S replacing Si at the Σ3 (111)[1-10] symmetrical tilt grain boundary in C1 NiSi2, one solute atom per 0.88 nm²; r²SCAN (remark: not checked against measurements); ΔW_sep per solute atom (Rice-Wang), solute at the most stable site of either fracture surface, negative for embrittlement 0.09 eV; change in ideal work of separation per area, solute in its most stable free-surface site on either side 0.02 J/m2; surface segregation energy from a substitutional site in bulk NiSi2, solute at its most stable site on either fracture surface (negative if bound) -1.58 eV
decomposition of adsorbed SiN(C(CH3)(NCH3))(CH3) to adsorbed Me-amd and an adsorbed silicon atom on Ir(111), Me-amd: N,N'-dimethylacetamidinate; r2SCAN+rVV10//rev-vdW-DF2 (remark: not checked against measurements); reaction energy with each species adsorbed separately -0.30 eV
clean W(110), reaction [O]* + Hf(NMe2)4 → NMe2* + [O]Hf(NMe2)3 (Hf(NMe2)4 = tetrakis(dimethylamido)hafnium) at a full inhibitor layer of butanoic acid (bound by nPrCOOH → C4H7O* + O* + ½ H2; 4.0 per nm²), 1.48 nm² cell, gas at 10 Pa; transition-state theory on optB88-vdW//r2SCAN+rVV10 (remark: not checked against measurements; an upper limit; from a constrained structure, not a true saddle; the final products' energy is unknown; the true top may be higher; with estimated vibrations); log10 of net reaction events per site per second at 150 °C, disregarding competing reactions -17.4; log10 of net reaction events per site per second at 250 °C, disregarding competing reactions -15.4; log10 of net reaction events per site per second at 350 °C, disregarding competing reactions -14.0
Ga2O3 (amorphous), O atom (bonded to 3 Ga; 2.81 Å from the defect) at interstitial H (charge -1; as H on metal; nearest metals Ga at 1.6 Å, Ga at 1.9 Å, Ga at 2.8 Å, Ga at 2.9 Å and Ga at 2.9 Å); HSE06 on r2SCAN geometries (remark: such values missed their lab check; a learned potential made the glass; usually not the lowest form at this charge); NQCC C_Q for ¹⁷O 3.45 MHz
α-cristobalite SiO2(101) at a single-silanol coverage of 4.9 groups/nm², etch step (*CH2)(*O)2SiF + HF(g) + NH3(g) → (*CH2)(*O)SiF2 + *OH + NH3(g) (HF breaking the Si-O back bond, with NH3 as the proton's relay; CH2 in place of one of the site's O neighbours), 1.63 nm² cell; HSE06-D3(BJ)//r2SCAN+rVV10 (remark: not checked against measurements; a better way to the gas may need less); desorption energy of the gas-phase product 0.59 eV
silicon-I, Hf in an interstitial position (Hf_i), charge 0, spin 1, about C3v symmetry, nucleus: Si with 4 Si at 2.31 to 2.46 Å and 1 Hf at 2.52 Å, 2.52 Å from the atom with the most spin, mean of 3 alike; HSE (remark: the ground state is unsure; sensitive to the k-mesh; the isotropic part lacks core polarization); A_iso(²⁹Si) -11.6 MHz; ²⁹Si anisotropic hyperfine parameter b (with A∥ = a + 2b) -1.17 MHz
amorphous-phase HfF4, reaction Hf(acac)2* + 2 F* → Hf vacancy + HfF2(acac)2(g) at a top Hf atom (originally bonded to 6 F), 1.39 nm² cell; r2SCAN+rVV10 (remark: not checked against measurements; a state may be metastable; one site of one small amorphous model); etch product desorption energy 3.63 eV
H/4H-SiC(0001) with bilayer steps, band of the C-H stretch of CH bonded to three Si (2 modes per cell) at the reacting site before the step H* + H* → H2(g) (at two neighbouring atoms of a step's edge (C-H and C-H); with very narrow terraces), 2.6 nm² cell; GGA-PBEsol; intensity-weighted harmonic frequency ΣI_iω_i/ΣI_i 2947 cm-1
reaction HfCl3(NH2)(g) + e⁻ → HfCl2(NH2)⁻(g) + Cl(g); CCSD(T)//ωB97X-D3(BJ) (remark: not checked against measurements); minimum energy thermochemically required for the reaction at 0 K 4.15 eV
O-for-N substitution in the TiN(001)/a-Ta2O5/TiN(001) stack (excess O: 5.2 nm⁻²), 4.3 Å inside the electrode from interface 1, at a site bonded to 6 Ti, 8.6×10¹³ per cm²; LAK (remark: one site in one model; only its sign was checked against measurements); change in the barrier to electrons at the gate electrode (positive when the effective work function goes up) 0.00 eV
clean Mo(110), reaction MoCl5 → MoCl4* + Cl* at a full inhibitor layer of trimethylamine (bound by NMe3 → C3H8N* + ½ H2; 3.3 per nm²), less one molecule per cell,, 1.54 nm² cell, gas at 10 Pa; transition-state theory on rev-vdW-DF2//r2SCAN+rVV10 (remark: not checked against measurements; from a constrained structure, not a true saddle; other bonds change too; with estimated vibrations); activation energy of the reaction from the adsorbed state, from the local Arrhenius slope at 400 °C 0.41 eV; log10 of the first-order rate constant for reaction of the adsorbed species, in s⁻¹, at 400 °C 10.2; base-10 logarithm of the reverse rate coefficient in s⁻¹ at 400 °C 0.3; decadic logarithm of the reaction probability per incident molecule at 400 °C 0.0
indium gallium zinc oxide [#160], W on the Zn site (W_Zn); DD-RSH-CAM; free-to-bound emission linewidth at 300 K (hole capture in charge state +3) 0.81 eV
copper [#225], pair of substitutional tantalum (replacing copper) and interstitial oxygen atoms, 108-site supercell, 4.13 Å apart, sharing 1 host neighbour, O beside 6 Cu; PBEsol on rescaled r2SCAN geometries (remark: not checked against measurements); binding energy Eb (positive values indicate an attractive interaction) 0.054 eV
AlMe3 adsorbed on Ge(111), with one H on each top Ge atom, coverage 0.80 per nm², intact; r2SCAN+rVV10 (remark: not checked against measurements); adsorption energy referenced to half a gas-phase Al2Me6 dimer 0.11 eV
CH3CHCH adsorbed on Si-terminated IrSi(011) (axes b < a < c); rev-vdW-DF2; net Bader charge of the adsorbate -1.27 e; work function change upon adsorption at one adsorbate per 1.57 nm² -0.17 eV; highest-frequency harmonic mode of the adsorbate 3001 cm-1
In2O3 (amorphous), O atom (bonded to 3 In; 2.97 Å from the defect) at an O vacancy (charge +2; the missing O was bonded to 4 In; nearest metals In at 2.2 Å, In at 2.4 Å, In at 2.4 Å, In at 2.7 Å and In at 4.0 Å); HSE06 on r2SCAN geometries (remark: such values missed their lab check; a learned potential made the glass); NQCC C_Q for ¹⁷O 6.29 MHz
gaseous ZnMe(vinyl), name: methyl(vinyl)zinc; binary-encounter-Bethe (BEB) theory on Hartree-Fock orbitals with an ωB97M-V threshold (remark: not checked against measurements); total EI cross section (70 eV) 10.7 Å²; total EI cross section (100 eV) 10.5 Å²; total EI cross section (200 eV) 8.56 Å²; total EI cross section (500 eV) 5.30 Å²; total EI cross section (1000 eV) 3.33 Å²
amorphous In-Ga-Zn oxide (In:Ga:Zn = 3:2:1), O atom (neighbours Ga at 1.87 Å (which has 3 O), Ga at 1.87 Å (4 O), Zn at 1.93 Å (4 O); 3.17 Å from the defect) at an O vacancy (charge +1; the missing O was bonded to 1 In, 1 Ga and 1 Zn; nearest metals Ga at 1.9 Å, Zn at 2.5 Å, In at 2.6 Å, In at 3.1 Å and Ga at 3.4 Å); LAK on r2SCAN geometries (remark: not checked against measurements; a learned potential made the glass; it may ionize in a larger cell; this form is never the stable one in HSE06); isotropic component of the ¹⁷O hyperfine tensor -59.0 MHz; ¹⁷O hyperfine principal value (smallest in magnitude) -49.9 MHz; ¹⁷O hyperfine coupling Ayy (intermediate-magnitude principal value) -49.9 MHz; principal value of A(¹⁷O) with the largest magnitude -77.1 MHz
the gas-phase reaction SiMe3(OMe) → SiHMe3 + HCHO; transition-state theory on CCSD(T)//PBE0-D3(BJ) (remark: not checked against measurements); base-10 logarithm of the high-pressure limiting rate constant (in s⁻¹) at 200 °C -22.9; base-10 logarithm of the high-pressure limiting rate constant (in s⁻¹) at 300 °C -16.7; base-10 logarithm of the high-pressure limiting rate constant (in s⁻¹) at 400 °C -12.3
solid C4H11ClGe (SMILES [CH3][Ge]([CH3])([CH3])[CH2]Cl), molecular crystal, space group Pna21, 4 formula units per primitive cell, hypothetical packing copied from the Si analogue; rev-vdW-DF2; mean Ge-C bond length 1.966 angstrom; closest approach of chlorine and hydrogen atoms in different molecules 2.74 angstrom; shortest intermolecular hydrogen–hydrogen contact distance 2.30 angstrom; closest approach of carbon and hydrogen atoms in different molecules 2.92 angstrom
titanium trialuminide [#139], Al vacancy (V_Al), the 2b Al site, D022 structure; PBEsol + defect scattering theory (remark: not checked against measurements); Tr(Δρ0)/(3c) (c → 0) 15.4 μΩ cm per at.%
rock-salt ZrN [Fm-3m], O on N's site; RPBE (remark: not checked against measurements); V_rel 0.7 Å³; strain derivative of the formation energy under tensile biaxial strain in the (001) plane -16 meV/%; strain coefficient of the formation energy for uniaxial stress along [100], tension positive -6 meV/%
Hf0.5Zr0.5O2:Lu (Pca2₁, 6.25% cation-site substitution, 1.56% of O sites vacant for charge balance), (001) film at -2% biaxial strain, one quasi-random Hf15Zr15Lu2O63 cell; r2SCAN+rVV10 (remark: not checked against measurements); mean static k value at fixed strain 21.3; static dielectric constant perpendicular to the film plane at constant strain 23.6; tr(ε∞)/3 4.84; static dielectric tensor component ε11 at fixed strain, with 1 along the long axis a 18.4; static relative permittivity εr along the b axis at constant strain 21.7; static k value along the polar c axis at fixed strain 23.6
bare monoclinic WO3(001) substrate, ordered monolayer of the thiol C18H38S (R-SH → RS* + H*, R = octadecyl, H* on a surface anion); r2SCAN+rVV10 on rev-vdW-DF2 geometries (remark: not checked against measurements; a small difference, which magnifies errors; at one density or more, protons moved, so the layer isn't quite the equation's product); reaction energy ΔEr per molecule inserted into the monolayer (from 1.84 to 3.69 molecules/nm², negative if downhill) -2.5 eV